| Formula | System | Method | Shortest bond length from Ce to the ligand's phosphoryl O [Å] | Longest bond length from Ce to the ligand's phosphoryl O [Å] | Shortest cerium–water bond length [Å] | Maximum Ce–O(water) bond length [Å] |
|---|---|---|---|---|---|---|
| [Ce(C$_{2}$H$_{6}$O$_{7}$P$_{2}$)(H$_{2}$O)$_{7}$]2+ in water | tricapped trigonal prismatic, singlet, ligand bound by 2 phosphoryl O, protonated at alcohol O and phosphoryl O ×2; ligand, in any protonation state: 1-hydroxyethane-1,1-diphosphonate | B3LYP-D4/C-PCM with no outer waters | 2.211 | 2.240 | 2.495 | 2.556 |